formula  symmetry  system  method  remark  result
Fe<sub>2</sub>Co<sub>3</sub>Au<sub>3</sub>  Pmmm, #47  external pressure of 8 GPa  DFT (PBE)  -  density of states within about 0.2 eV of the Fermi level 0.811 states/eV per atom; spin polarisation near the Fermi level -64.39 %; largest spin moment on one atom 2.965 μB
HfZr<sub>3</sub>C<sub>4</sub>  P4/mmm, #123  (001)-plane biaxial strain: -0.5%  DFT (PBEsol)  -  density of states within about 0.2 eV of the Fermi level 0.144 states/eV per atom; energy relative to the unstrained cell 1.162 meV/atom; mean in-plane stress, positive in tension -2.931 GPa
Mg<sub>2</sub>CdPb  Pmm2, #25  (100)-plane biaxial strain: -3%  revPBE  doubtful: the k-mesh, or the interpolation on it, may be too coarse  density of states within about 0.2 eV of the Fermi level 0.399 states/eV per atom; mean Fermi velocity 9.376 10⁵ m/s
rock-salt TiC  Fm-3m  at 4 GPa  DFT (PBEsol)  -  density of states within about 0.2 eV of the Fermi level 0.151 states/eV per atom; mean Fermi velocity 5.619 10⁵ m/s
niobium diphosphide  I4/mmm, #139  -  vdW-DF  -  density of states within about 0.2 eV of the Fermi level 0.443 states/eV per atom; mean Fermi velocity 8.005 10⁵ m/s
α-tungsten monoboride  -  +1.6% (001) biaxial strain, out-of-plane dimension fixed  DFT (PBEsol)  -  density of states within about 0.2 eV of the Fermi level 0.309 states/eV per atom; energy relative to the unstrained cell 12.79 meV/atom; mean in-plane stress, positive in tension 12.27 GPa
δ-tungsten mononitride  P-6m2, #187  (0001)-plane biaxial strain: -1%  SCAN  -  density of states within about 0.2 eV of the Fermi level 0.460 states/eV per atom; mean Fermi velocity 7.804 10⁵ m/s
InBSb<sub>2</sub>  P3m1, #156  external pressure of 4.5 GPa  DFT (PBEsol)  -  density of states within about 0.2 eV of the Fermi level 0.314 states/eV per atom; mean Fermi velocity 5.804 10⁵ m/s
antimony  Pm-3m, #221  external pressure of 2 GPa  PBE+D3(BJ)  doubtful  density of states within about 0.2 eV of the Fermi level 0.460 states/eV per atom
TiCoNi<sub>2</sub>Al<sub>2</sub>  Amm2, #38  external pressure of 8 GPa  r2SCAN meta-GGA  -  density of states within about 0.2 eV of the Fermi level 0.590 states/eV per atom
hafnium silicon telluride  -  free-standing 2D crystal, +1% in-plane biaxial strain  BLYP  doubtful  density of states within about 0.2 eV of the Fermi level 0.298 states/eV per atom
HgZnGaAs<sub>2</sub>  P2/m, #10  -  r2SCAN meta-GGA  -  density of states within about 0.2 eV of the Fermi level 0.335 states/eV per atom
Co3Pt2Cu3  P-4m2  +0.75% uniaxial strain along [001]  DFT (PBEsol)  -  density of states within about 0.2 eV of the Fermi level 1.098 states/eV per atom; spin polarisation near the Fermi level -64.49 %; largest spin moment on one atom 1.765 μB; energy relative to the unstrained cell 0.194 meV/atom; uniaxial stress, positive in tension 1.080 GPa
ReSeTe  P63mc  -  PW91  -  density of states within about 0.2 eV of the Fermi level 0.819 states/eV per atom
AlW<sub>7</sub>  Cmmm, #65  -  r2SCAN meta-GGA  -  density of states within about 0.2 eV of the Fermi level 0.409 states/eV per atom
TaW<sub>3</sub>Si<sub>3</sub>Ge  Pmm2, #25  -  r2SCAN meta-GGA  -  density of states within about 0.2 eV of the Fermi level 0.487 states/eV per atom
L1₁-ordered PtCu  -  -  DFT (PBE)  -  density of states within about 0.2 eV of the Fermi level 0.437 states/eV per atom; mean Fermi velocity 7.269 10⁵ m/s
Fe3Co2Ni  Cmmm  -  r2SCAN meta-GGA  -  density of states within about 0.2 eV of the Fermi level 0.826 states/eV per atom; spin polarisation near the Fermi level -67.50 %; largest spin moment on one atom 3.055 μB
LaYTe<sub>6</sub>  Amm2, #38  (001)-plane biaxial strain: +1.6%  PBE+D3(BJ)  doubtful  density of states within about 0.2 eV of the Fermi level 0.293 states/eV per atom
MoNbCN  P4/mmm, #123  -  DFT (PBE)  -  density of states within about 0.2 eV of the Fermi level 0.568 states/eV per atom; mean Fermi velocity 5.972 10⁵ m/s
LuHgSn  F-43m, #216  lattice fixed to that of LuAuSn  DFT (PBE)  -  density of states within about 0.2 eV of the Fermi level 0.583 states/eV per atom; mean Fermi velocity 6.184 10⁵ m/s
CuNi<sub>3</sub>Zn<sub>4</sub>  I4/mmm, #139  -  r2SCAN meta-GGA  -  density of states within about 0.2 eV of the Fermi level 0.352 states/eV per atom
Mg<sub>4</sub>CuSe<sub>5</sub>  I4/mmm, #139  (001)-plane biaxial strain: +1.5%  RPBE  -  density of states within about 0.2 eV of the Fermi level 0.327 states/eV per atom
Hf<sub>3</sub>TiN<sub>4</sub>  C2/m, #12  (010)-plane biaxial strain: +0.75%  DFT (PBEsol)  -  density of states within about 0.2 eV of the Fermi level 0.372 states/eV per atom